First-principles data

Task: estimate the rev-vdW-DF2 result for PH2* → PH* + H* on the Al-terminated θ-CuAl2(001) surface (remark: this method missed its lab check).
Answer: activation energy from the adsorbed reactant 0.44 eV

Task: estimate the optB88-vdW//rev-vdW-DF2 result for Al(C2H5)Cl dissociation into AlCl and C2H5 on the Al-terminated (110) surface of γ-TiAl (remark: the same calculation in rev-vdW-DF2 missed its lab check).
Answer: activation energy from the adsorbed reactant 0.38 eV

Task: estimate the optB88-vdW//rev-vdW-DF2 result for the elementary step HCHO* → HCO* + H* at the Al/Ir-terminated (110) surface of IrAl (remark: the same calculation in rev-vdW-DF2 missed its lab check).
Answer: activation energy from the adsorbed reactant 0.55 eV and TS energy vs. gas-phase reactant -0.79 eV

Q: What does RPBE//rev-vdW-DF2 give for the reaction CH2CH(CH2)O* → CH2CHCH2* + O* on Mo(321)?
A: The activation energy from the adsorbed reactant is 0.17 eV.

Task: estimate the optB88-vdW//rev-vdW-DF2 result for Al(CH2CHCH2)(C2H5)* → Al(C2H5)* + CH2CHCH2* on Al/Co-terminated CoAl(110) (remark: the same calculation in rev-vdW-DF2 missed its lab check).
Answer: activation energy from the adsorbed reactant 0.22 eV

Task: estimate the r2SCAN+rVV10//rev-vdW-DF2 result for the reaction ScHBr2* → ScBr2* + H* on Al/Sc-terminated Al3Sc(111) (remark: the same calculation in rev-vdW-DF2 missed its lab check).
Answer: activation energy from the adsorbed reactant 0.20 eV

Task: estimate the optB88-vdW//rev-vdW-DF2 result for Al(CH3)F* → Al(CH3)* + F* on Ru(0001) (remark: the same calculation in rev-vdW-DF2 missed its lab check).
Answer: activation energy from the adsorbed reactant 1.01 eV

Task: estimate the r2SCAN+rVV10//rev-vdW-DF2 result for the reaction Rh(C2H4)2(acac)* → Rh(C2H4)(acac)* + C2H4* on Rh(111) (acac: acetylacetonate) (remark: the same calculation in rev-vdW-DF2 missed its lab check; it probably has a faster way to split; DFT didn't follow the whole path; the slab's lower magnetic state isn't used).
Answer: activation energy from the adsorbed reactant 0.44 eV and TS energy vs. gas-phase reactant -2.67 eV

Task: estimate the RPBE//rev-vdW-DF2 result for the reaction SiOC(CH3)(CHC(CH3)(O))* → acac* + Si* on Si-terminated NiSi2(111) (acac: acetylacetonate).
Answer: activation energy from the adsorbed reactant 0.83 eV

Q: What does RPBE//rev-vdW-DF2 give for the surface reaction SiF3(a) → SiF2(a) + F(a) on the Si termination of hexagonal MoSi2(10-11)?
A: The activation energy from the adsorbed reactant is 0.11 eV.

Task: estimate the rev-vdW-DF2 result for SiCl4(a) → SiCl3(a) + Cl(a) on the Si-terminated (10-12) face of NbSi2 (remark: this method missed its lab check).
Answer: activation energy from the adsorbed reactant 0.45 eV and TS energy vs. gas-phase reactant 0.04 eV

Q: What does r2SCAN+rVV10//rev-vdW-DF2 give for Ta(NH)Br5* → Ta(NH)Br4* + Br* on the N-terminated ε-TaN(10-11) surface (remark: the same calculation in rev-vdW-DF2 missed its lab check)?
A: The activation energy from the adsorbed reactant is 0.02 eV.